| Formula | Case | Theory | Remark | Adsorption energy prior to reaction (negative values indicate binding) [eV] | Overall reaction energy ΔE (isolated reactants → isolated products) [eV] | Energy of reaction with all products still adsorbed, relative to the isolated reactants [eV] | Gaseous product desorption energy [eV] |
|---|---|---|---|---|---|---|---|
| α-cristobalite SiO2(101) with 4.9 single silanols per nm² | reaction O-SnMe3* + NH3 → O-SnMe2(NH2)* + CH4 (co-reactant's ligand exchange; following O-H* + SnMe4 → O-SnMe3* + CH4; the grafted Sn is bonded to one O of the surface), 1.63 nm² cell | HSE06-D3(BJ)//r²SCAN+rVV10 | not checked against measurements | -0.67 | -0.53 | -0.68 | 0.15 |